First-principles data

## NH₂- and H-passivated Si(100)-2×1 (one of each per dimer, NH₂ lining one side of the row and H the other), Cl atom (in ClMoO2; bonded to Mo) of the adsorbed product of the step N-H* + MoO2Cl2 → N-MoO2Cl* + HCl, adsorbed at a surface density of 0.85 × 10¹⁴ per cm²
r2SCAN on r2SCAN+rVV10 geometries results
remark: the product may have lower forms
Bader charge of Cl (ground state): -0.54 e

## SiICH₃(ads) → SiCH₃(ads) + I(ads) on Si-terminated tetragonal MoSi₂(112)
harmonic transition-state theory on RPBE//rev-vdW-DF2 results
remark: the surface itself rearranges; the saddle is mainly another motion than the bond's breaking
log10 of the backward rate constant in s⁻¹ (300 °C, per site at unit coverages): 7.2

## nickel disilicide (NiSi₂) (Fm3̄m, cubic), (100)-oriented surface, outer planes as cut: Si2/Ni/Si2/Ni at depths of 0.0/1.4/2.7/4.1 Å
RPBE//rev-vdW-DF2 results
remark: not checked against measurements
work function: 4.7 eV
measured: NiSi2 (Fm-3m): work function = 5.03 eV

## amorphous SiO₂ with 4.1×10¹⁴ OH/cm², reaction O-H* + SiMe2(NMe2)2 → O-SiMe2(NMe2)* + HNMe2 (first ligand exchange), cell cross-section 1.45 nm² parallel to the surface
r2SCAN+rVV10 results
remark: one patch of a glass that a learned potential made; other bonds change too
zero-point correction to the reaction energy (from the separated reactants to the separated products): 0.05 eV

## In-Zn-O in the amorphous phase (In:Zn at. ratio 1:2), In atom (neighbours O at 2.13, 2.15, 2.18, 2.19 and 2.46 Å; H at 1.86 Å; nearest metal Zn at 3.10 Å; 1.86 Å from the defect) at interstitial H (charge -1; as H on metal; nearest metals In at 1.9 Å, In at 1.9 Å, In at 3.1 Å, Zn at 3.1 Å and Zn at 3.2 Å)
DFT-r2SCAN results
remark: not checked against measurements; a learned potential made the glass; usually not the lowest form at this charge; without the cell's charged background, about 0.2 eV higher per unit of positive charge; with the core hole its sign may differ
initial-state In 1s binding-energy shift (relative to its element's mean in the defect-free film): 0.30 eV
initial-state In 1s binding-energy shift (relative to the same atom without the defect): -0.13 eV

## SiCl₂I₂(ads) → SiCl₂I(ads) + I(ads) on Si-terminated tetragonal WSi₂(112)
rev-vdW-DF2 results
Si-I distance in the transition state (breaking bond): 3.89 Å
magnitude of the transition state's imaginary frequency (rigid slab): 25 cm-1
net Bader charge on the adsorbate in the transition state: -0.82 e
zero-point correction to the forward barrier: 0.01 eV

## amorphous In-Ga-Zn oxide (In:Ga:Zn = 1:3:2), Zn atom (neighbours O at 1.95, 1.97, 1.99 and 2.16 Å; H at 1.75 Å; nearest metal Ga at 2.85 Å; 1.75 Å from the defect) at interstitial H (charge 0; as H on metal; nearest metals Zn at 1.7 Å, Ga at 2.8 Å, Ga at 2.8 Å, Zn at 3.0 Å and Zn at 3.1 Å)
DFT-r2SCAN results
remark: a learned potential made the glass; the structure isn't a minimum in HSE06; this form is never the stable one in HSE06
net s spin on the atom (in its PAW sphere): -0.009 electrons
net p spin on the atom (in its PAW sphere): 0.017 electrons
net d spin on the atom (in its PAW sphere): 0.077 electrons

## single nitrogen atom substituted into the iridium lattice 4.4 Å beneath the (111) face, N shifts off the site during geometry optimization
rev-vdW-DF2 results
height of N above the clean surface's top atoms: -4.72 Å
displacement of N from the lattice site: 1.05 Å
distance from N to the nearest Ir: 1.99 Å
Bader charge of N: -0.68 e
largest displacement of a host atom: 0.07 Å

## the reaction Mo((CH3)3CN)2(N(CH3)2)2* → Mo((CH3)3CN)2(CH3NCH2)(N(CH3)2)* + H* on Mo(110) precovered with 4.6 O per nm², 1.75 nm² cell
RPBE//rev-vdW-DF2 results
energy of the transition state relative to the gas-phase reactant: 0.90 eV
energy of the transition state less that on the clean surface, both relative to the gas: 0.85 eV

## wurtzite GaN with Sc on 50% of the cation sites, stress-free, one quasi-random Ga24Sc24N48 cell, single domain
r2SCAN+rVV10 results
clamped-ion piezoelectric constant e33: -0.77 C/m²
internal-strain part of the piezoelectric constant e33: 3.53 C/m²
clamped-ion elastic constant C33: 315 GPa

## F-loss channel forming GeHFCl⁻ in DEA to gaseous GeHF₂Cl
B2GP-PLYP-D3(BJ)//ωB97X-D3(BJ) results
remark: not checked against measurements
thermochemical threshold energy at 0 K: 2.59 eV

## AbbA CbA structure of the antiparallel (AP) bilayer with SnSe₂ above GaSe, site order bottom to top, uppercase = anion, coherently strained layers
optB86b-vdW results
remark: not checked against measurements
valence band maximum relative to the vacuum above: -5.848 eV
conduction band minimum relative to the vacuum above: -5.350 eV

## formation of Mo(NH₃)F* and F* from Mo(NH₃)F₂* on the Mo/N-terminated β-Mo₂N(001) slab
r2SCAN+rVV10//rev-vdW-DF2 results
remark: the same calculation in rev-vdW-DF2 missed its lab check
activation barrier from the adsorbed reactant: 0.84 eV

## 2H-molybdenum ditelluride, point defect Alᵢ, atoms exchanged with reservoirs of the pure elements
rev-vdW-DF2 with HSE06 band edges results
remark: a lower state may be missing; not checked against measurements
formation energy with Fermi level in mid gap: 1.50 eV
most stable charge with Fermi level in mid gap: 1 e

## the gas-phase dissociative electron attachment e⁻ + BH → B⁻ + H
CCSD(T)//ωB97X-D3(BJ) results
remark: not checked against measurements
thermochemical threshold energy at 0 K: 3.24 eV

## the aqueous equilibrium [Fe(CN)2(H2O)4] + CN⁻ ⇌ [Fe(CN)3(H2O)3]⁻ + H2O, ligand, in any protonation state: cyanide
LC-ωPBE-D3(BJ)/SMD//B3LYP-D4 with no outer waters results
remark: the same calculation in ωB97M-V/SMD missed its lab check; the method's mean absolute error on like measurements is 8.8 log units; a species may have a lower form
log10 of the binding constant at 25 °C: 7.1

## (2×2)-O_hcp/Ru(0001) at θ_O = 0.25, surface Ru atom (bonded to O and 9 Ru, and to B of the adsorbate; 1.1 Å below the adsorbate-free surface's top heavy atom) beside intact adsorbed BCl3, adsorbed at a surface density of 0.99 × 10¹⁴ per cm²
RPBE ΔSCF on r2SCAN+rVV10 geometries results
remark: its lab check passed, but had no case like this; at best metastable, as a reacted form is lower
core-level Ru 3d5/2 binding energy (from the Fermi level, calibrated to one measured line): 279.93 eV
core-level Ru 3d5/2 binding-energy shift (relative to the substrate's own line): -0.07 eV

## the aqueous cleavage of the Si-N bond of Si(OSiH3)3-NHSiH3 (a cluster model of silicon oxynitride) by HF, 3 further explicit waters, etchant at 1 mol/L, associative path
LC-ωPBE-D3(BJ)/SMD//B3LYP-D4 results
remark: this method missed its lab check; ωB97M-V's Si-N barriers are far below those from measured etch rates
Gibbs energy barrier at 25 °C (largest rise from the reactants or any minimum reached first): 59.8 kJ/mol
log10 of the Eyring rate per bond in s⁻¹ (25 °C, 1 mol/L of etchant): 2.3

## an extra K atom in amorphous MgSiO3, charge +1, Fermi level at mid-gap, mean over cells' lowest sites
r2SCAN+rVV10 on r2SCAN geometries results
remark: not checked against measurements; a learned potential made the glass; the glass settled further in some cells
solution energy (against bulk K): -2.57 eV
solution energy (against a free K atom): -3.48 eV

## β-Ga2O3 (C2/m), K on Ga's site, on the 4i site with 6 O neighbours at a mean 2.00 Å
DD-RSH-CAM results
remark: a lower state may be missing; a further charge may be stable
lowest stable charge: -2 e

## clean (0001) facet of Co, reaction MoO2Cl2 → MoOCl2* + O* at a full inhibitor layer of butanethiol (bound by BuSH → C4H9S* + ½ H2; 6.1 per nm²), cell footprint 1.47 nm²
optB88-vdW//r2SCAN+rVV10 results
remark: not checked against measurements; the inhibitors move aside, over an unknown barrier
reaction energy (from the separated reactants to the adsorbed products): 1.03 eV

## gas-phase reaction ZnMe(O2CH) → ZnMe + O2CH
ωB97M-V//PBE0-D3(BJ) results
remark: not checked against measurements
bond dissociation enthalpy at 298 K: 452.0 kJ/mol
Gibbs energy of reaction at 298 K and 1 bar: 405 kJ/mol
Gibbs energy of reaction at 500 K and 1 bar: 371 kJ/mol
Gibbs energy of reaction at 700 K and 1 bar: 337 kJ/mol

## bixbyite indium oxide (Ia3̄, cubic), point defect Cu_In, charge 0, spin 1, on the In site with 6 O at a mean 2.18 Å, about S6 symmetry, nucleus: In with 6 O at 2.18 to 2.19 Å, 5.07 Å from the atom with the most spin, mean of 6 alike
PBEsol on HSE06 geometries results
remark: the isotropic part lacks core polarization
isotropic ¹¹⁵In hyperfine coupling a: -2.94 MHz
axial ¹¹⁵In hyperfine coupling b (A∥ = a + 2b): 0.10 MHz

## the gas-phase reaction H2O + cyclo[NHSiH2NHSiH2] → NH2SiH2NHSiH2OH, second reactant: a molecular model of a silazane ring of two Si; surface modeled: silicon nitride
ωB97M-V//ωB97X-D3(BJ) results
remark: not checked against measurements; a structure keeps a stray imaginary mode
reaction enthalpy at 298 K: -133.6 kJ/mol
Gibbs energy of reaction at 100 °C and 1 bar: -86.3 kJ/mol
Gibbs energy of reaction at 200 °C and 1 bar: -73.2 kJ/mol
Gibbs energy of reaction at 300 °C and 1 bar: -60.2 kJ/mol
Gibbs energy of reaction at 400 °C and 1 bar: -47.2 kJ/mol